Calculated properties

Q: What does r²SCAN-D4//ωB97X-D3(BJ) give for the gas-phase DEA reaction AsI2 + e⁻ → AsI + I⁻ (remark: not checked against measurements)?
A: The thermochemical threshold energy at 0 K is -0.95 eV.

Q: What does LAK on r²SCAN geometries give for an O atom (bonded to 1 In, 1 Ga and 1 Zn; 3.92 Å from the defect) (the lower in coupling of 2 such) at interstitial H (charge +1; as a hydroxyl; nearest metals Zn at 2.5 Å, Ga at 2.6 Å, Zn at 2.6 Å, In at 2.6 Å and In at 2.8 Å) in low-density amorphous InGaZnO4 (4.75 g/cm³) (remark: such values missed their lab check; a learned potential made the glass)?
A: The quadrupole coupling C_Q of ¹⁷O is 3.65 MHz.

Task: estimate the rev-vdW-DF2//r²SCAN+rVV10 result for the reaction HfCp(NMe2)3 → C11H22HfN3* + H* (by C-H scission; HfCp(NMe2)3 = (cyclopentadienyl)tris(dimethylamido)hafnium) at a full inhibitor layer of HCOOH (bound by HCOOH → CHO2* + ½ H2; 7.6 per nm²), less one molecule per cell, on bare Ru(0001) (1.57 nm² cell) (remark: not checked against measurements; an unconfirmed saddle; the inhibitors move aside, over an unknown barrier).
Answer: transition-state energy (relative to the separated reactants) 0.15 eV, activation barrier (from the adsorbed state) 1.04 eV and shift of the transition-state energy by the inhibitor (inhibited less uninhibited surface, each at its best site) 2.49 eV

Task: estimate the r²SCAN ΔSCF on r²SCAN+rVV10 geometries result for a C atom (bonded to 2 C and F, and to Si of the surface) of intact adsorbed hexafluorobutadiene on clean C54-TiSi2(001) slab (0.64 nm⁻² coverage) (remark: not checked against measurements; the thin slab distorts; the surface is metastable, as it has a lower form; at best metastable, as a reacted form is lower).
Answer: core-level C 1s binding-energy shift (relative to C bonded to 2 C and F in gaseous C4F6, after adding the adsorbate-free surface's work function) -4.31 eV, initial-state part of the C 1s shift (relative to C bonded to 2 C and F in gaseous C4F6, after adding the adsorbate-free surface's work function) -0.40 eV and final-state (screening) part of the C 1s shift (relative to C bonded to 2 C and F in gaseous C4F6, after adding the adsorbate-free surface's work function) -3.91 eV

Task: estimate the one-shot HSE06 on r²SCAN+rVV10 orbitals and geometries result for a free-standing (100) slab of antipolar orthorhombic (Pbca) Hf0.5Zr0.5O2 with 6 cation layers (Miller indices referred to a 10.0 × 5.2 × 5.1 Å cell, alternating Hf and Zr planes, 2 O replaced by NH per 27 Å² cell on each surface) (remark: not checked against measurements).
Answer: surface energy (mean of both faces, relative to the crystal and free NH3 and H2O at 0 K) 2.84 J/m², energy relative to the bulk monoclinic (P21/c) phase and free NH3 and H2O at 0 K 839.2 meV per cation, energy of the crystal that it was cut from relative to the bulk monoclinic (P21/c) phase 54.8 meV per cation and energy change from the bare film (per O replaced by NH, taking up NH3 and giving off H2O, negative if favorable) 0.823 eV

Q: What does rev-vdW-DF2 give for the reaction Al(CH3)2Cl* → Al(CH3)2* + Cl* on Al/Ir-terminated IrAl(110)?
A: The Al-Cl distance in the transition state (breaking bond) is 4.57 Å, the magnitude of the transition state's imaginary frequency (rigid slab) is 53 cm-1, the net Bader charge on the adsorbate in the transition state is 0.55 e and the zero-point correction to the forward barrier is -0.02 eV.

Task: estimate the RPBE on r²SCAN geometries result for the γ-line for a rigid shift of 1/6[11-2] on the (111) plane of Ir (iridium) in Fm-3m, No. 225 (ε_xx = ε_yy = −2%, with x and y in the plane) (remark: not checked against measurements).
Answer: unstable stacking fault energy (relaxed only along the normal) 631 mJ/m² and fault energy after the whole slip (relaxed only along the normal) 371 mJ/m²

Q: What does DD-r²SCAN give for interstitial N in monoclinic HfO2 in P21/c (net spin 0 μB at charge -1 and 1 μB at charge -2) (remark: a lower electronic state was found; one charge is never the lowest (negative U); from an extrapolated curve; such values missed their lab check)?
A: The relaxation energy (charge -2, from the geometry of charge -1) is 3.43 eV.

Task: estimate the optB88-vdW//r²SCAN+rVV10 result for the reaction [C4H10O2Si]H* + HfCp(NMe2)3 → [C4H10O2Si]Hf(C5H5)(NMe2)2* + HNMe2 (HfCp(NMe2)3 = (cyclopentadienyl)tris(dimethylamido)hafnium) at a full inhibitor layer of butyltrihydroxysilane (bound by Si(nBu)(OH)3 + H* → SiC4H11O2* + H2O; 2.8 per nm²) on a-SiO2 (4.1 OH/nm²) (1.45 nm² surface unit cell) (remark: not checked against measurements; one patch of a glass that a learned potential made; the slab has a lower form).
Answer: reaction energy (from the separated reactants to the adsorbed products) -2.05 eV and reaction energy (from the separated reactants to the separated products) -1.40 eV

Q: What does RPBE//rev-vdW-DF2 give for SiOC(CH3)(CHC(CH3)(O))/Mo(321) (remark: the same calculation in rev-vdW-DF2 missed its lab check)?
A: The formation energy (against CH4(g), H2O(g), SiH4(g) and H2(g)) is 3.47 eV.

Q: What does rev-vdW-DF2//r²SCAN+rVV10 give for hexafluoroacetylacetone (enol) adsorbed on bare bixbyite Y2O3(111) (coverage 0.52 per nm², reacted: split into C5HO2F6 (on Y) and H (on O), 1 O-H bond opened) (remark: not checked against measurements; other products may be lower)?
A: The reactive adsorption energy from the gas (negative if exothermic) is -3.48 eV.

Q: What does GGA-PBEsol give for perovskite CaTiO3 ((110) film at +2% biaxial strain, space group Pna21, pseudocubic axes a ≤ b) (remark: not checked against measurements; the cell is polar, so this may be a frozen ferroelectric's response)?
A: The ionic polarization from formal charges is 15.5 μC/cm².

Q: What does PBE0-D3(BJ)/SMD//B3LYP-D4 give for the aqueous cleavage of the Si-O bond of Si(OH)-O at a corner of the prism Si6O9, on the edge between its two triangles, whose other corners bear H (a cluster model of SiO2) by H3PO4 (plus 3 explicit H2O, etchant conc. 1 M, proceeding associatively on a path other than the lowest found) (remark: this method missed its lab check)?
A: The Gibbs energy barrier at 25 °C (largest rise from the reactants or any minimum reached first) is 86.6 kJ/mol.

Task: estimate the r²SCAN on HSE06 geometries result for interstitial Hf in diamond cubic Si in Fd-3m (charge +1, spin 3/2, about Td symmetry, nucleus: Si with 4 Si at 2.34 to 2.46 Å and 1 Hf at 2.80 Å, 2.8 Å from the atom with the most spin, mean of 6 alike).
Answer: net spin on the atom (in its Voronoi cell) 0.151 electrons

Q: What does RPBE//r²SCAN+rVV10 give for the reaction MoO2Cl2 → MoO2Cl* + Cl* (dissociative adsorption) on bare Pt(111) surface (surface cell area 1.07 nm²) (remark: not checked against measurements; its electronic state is in doubt)?
A: The reaction energy (from the separated reactants to the product) is 0.58 eV and the reaction energy (from the separated reactants to the product, at the best site found) is 0.20 eV.

Q: What does ωB97M-V//r²SCAN+rVV10 give for H2 adsorbed on a bare MgO(100) slab (molecularly adsorbed at 0.71 per nm²)?
A: The adsorption energy (negative if bound) is -0.09 eV.

Task: estimate the HSE result for CaPt2Ge2 in P4/nmm (r2SCAN structure).
Answer: mean Fermi velocity 7.66 ×10⁵ m/s

Task: estimate the RPBE result for intragranular diffusion of O in bulk Cu (remark: the same calculation in r2SCAN missed its lab check).
Answer: activation energy including any defect formation 0.47 eV

Q: What does r²SCAN+rVV10 give for Mg and Ti co-doped wurtzite GaN (16.7% and 16.7% of cation sites, respectively) ((0001) film, ε_xx = ε_yy = 0%, single SQS cell (Ga32Mg8Ti8N48)) (remark: this method missed its lab check)?
A: The optical permittivity perpendicular to c is 5.79 and the optical permittivity along c is 6.02.

Q: What does BEEF-vdW on rescaled rev-vdW-DF2 geometries give for Hf filling a single Rh vacancy 0.8 Å beneath the MnP-type RhSi(011) surface with Si termination (c > a > b cell setting) (remark: the same calculation in rev-vdW-DF2 missed its lab check on pure metals; metastable, as a structure with a displaced host atom lies lower)?
A: The substitution energy (Hf taken from solid Hf, Rh returned to solid Rh) is 1.49 eV and the segregation energy (from the like site 3.3 Å deep, negative if this site is favored) is 0.36 eV.

Task: estimate the r²SCAN result for a Zn atom (bonded to 4 O at 1.91 to 2.06 Å) in amorphous In-Ga-Zn-O (In:Ga:Zn = 4:2:3) (quenched sample no. 2, free of defects) (remark: such values missed their lab check; a learned potential made the glass).
Answer: quadrupole coupling C_Q of ⁶⁷Zn 25.2 MHz and field-gradient asymmetry η 0.34

Task: estimate the r²SCAN result for an In atom (neighbours O at 2.00, 2.09, 2.19, 2.22 and 2.25 Å; nearest metal Zn at 3.02 Å; 3.99 Å from the defect) at interstitial H (charge 0; as H on metal; nearest metals Zn at 1.8 Å, Zn at 1.8 Å, Zn at 2.1 Å, Zn at 2.4 Å and Ga at 3.0 Å) in amorphous In-Ga-Zn-O (In:Ga:Zn = 1:3:6) (remark: a learned potential made the glass; the structure isn't a minimum in HSE06; this form is never the stable one in HSE06).
Answer: net s spin on the atom (in its PAW sphere) -0.002 electrons, net p spin on the atom (in its PAW sphere) -0.001 electrons and net d spin on the atom (in its PAW sphere) 0.001 electrons

Q: What does HSE06 on r²SCAN geometries give for a Zn atom (bonded to 4 O; 3.74 Å from the defect) at interstitial H (charge -1; as H on metal; nearest metals Zn at 1.7 Å, Ga at 1.7 Å, Zn at 2.9 Å, Zn at 3.0 Å and In at 3.3 Å) in amorphous In-Ga-Zn-O (In:Ga:Zn = 1:1:2) (remark: such values missed their lab check; a learned potential made the glass; usually not the lowest form at this charge; includes a lasting rearrangement of the glass)?
A: The quadrupole coupling C_Q of ⁶⁷Zn is -16.1 MHz.

Q: What does transition-state theory on ωB97M-V//r²SCAN+rVV10 give for butylsilane adsorbed on amorphous Al2O3 with 7.2 OH per nm² (1.11 nm² cell) (remark: not checked against measurements; includes a surface proton's move; one patch of a glass that a learned potential made; the slab has a lower form)?
A: The Arrhenius activation energy of molecular desorption (250 °C) is 0.77 eV, the log10 of the rate constant of molecular desorption in s⁻¹ (150 °C) is 8.5, the log10 of the rate constant of molecular desorption in s⁻¹ (250 °C) is 10.2, the log10 of the rate constant of molecular desorption in s⁻¹ (350 °C) is 11.4 and the log10 of the rate constant of molecular desorption in s⁻¹ (450 °C) is 12.2.

Task: estimate the r²SCAN+rVV10 result for AlMe2Cl adsorbed on β-Si3N4(10-10) with 4.5 NH2 and 4.5 NH per nm² (molecularly adsorbed at 0.76 per nm²) (remark: not checked against measurements).
Answer: adsorption energy (against half a free [AlMe2Cl]2 molecule) -1.25 eV

Task: estimate the binary-encounter-Bethe (BEB) theory on Hartree-Fock orbitals with an ωB97M-V threshold result for gaseous W(CO)5(NH3) (name: amminepentacarbonyltungsten) (remark: not checked against measurements; its ionization threshold is unsure; Hartree-Fock's electronic state may differ from DFT's).
Answer: peak total electron-impact ionization cross section 21.9 Å² and electron energy at the peak of the ionization cross section 85 eV

Task: estimate the r²SCAN result for a free-standing 0.75 nm diameter [110] nanowire of TiN in Fm-3m (14 atoms per repeat, as Ti7N7, 300 K, current along the wire, by projection on atomic spheres) (remark: magnetic here, unlike the bulk, perhaps spuriously).
Answer: share of the ballistic conductance (on the undercoordinated atoms) 75.0 %

Task: estimate the rev-vdW-DF2 result for SiF2* → SiF* + F* on the Si-terminated (10-11) surface of hexagonal MoSi2 (remark: not checked against measurements).
Answer: reaction energy (each species adsorbed separately) 0.07 eV

Task: estimate the CCSD(T)//ωB97X-D3(BJ) result for the gas-phase dissociation LuMe → Lu + CH3 (remark: not checked against measurements; an atom's spin-orbit lowering may be too small).
Answer: bond dissociation energy at 0 K 3.15 eV

Task: estimate the PBEsol + Landauer transport result for substitutional P on Al sites at the Σ3 (112)[1-10] STGB in CsCl-structured NiAl (2.49 solutes per nm² of boundary) (remark: the same calculation in r2SCAN missed its lab check on pure metals' clean boundaries; may not be converged).
Answer: specific resistance added to the clean boundary's 0.135 fΩ m², specific resistance 0.415 fΩ m², mean electron reflection probability 30.4 % and Landauer conductance per area 0.7312 ×10¹⁵ S/m²

Q: What does r²SCAN ΔSCF on r²SCAN+rVV10 geometries give for a C atom (bonded to H and 2 C) of gaseous 2,2,6,6-tetramethyl-3,5-heptanedione (enol) (Hthd) (isolated molecule)?
A: The core-level C 1s binding energy (from the vacuum level, calibrated to one measured line) is 289.72 eV, the core-level C 1s binding-energy shift (relative to C bonded to 4 H in gaseous CH4) is -1.12 eV, the initial-state part of the C 1s shift (relative to C bonded to 4 H in gaseous CH4) is 0.38 eV and the final-state (screening) part of the C 1s shift (relative to C bonded to 4 H in gaseous CH4) is -1.50 eV.

Q: What does r²SCAN+rVV10//rev-vdW-DF2 give for the reaction CH3CCHCCH3* → CH3CCHCCH2* + H* on Al-terminated θ-CuAl2(001) precovered with 10.9 O per nm² (1.46 nm² cell) (remark: the same calculation in rev-vdW-DF2 missed its lab check on clean surfaces' barriers; the layer has a lower arrangement that the search missed; the barrier may be too high, as the path starts above the reactants' lowest state; the surface itself rearranges; the layer rearranges into a higher form than its reference, and a lower one may exist; may include a further rebuilding of the surface)?
A: The energy of the transition state less that on the clean surface, both relative to the gas is 1.17 eV.